DFT results

Calculations on HfSi (Cmmm) with LDA yield a density of states within about 0.2 eV of the Fermi level of 0.380 states/eV per atom.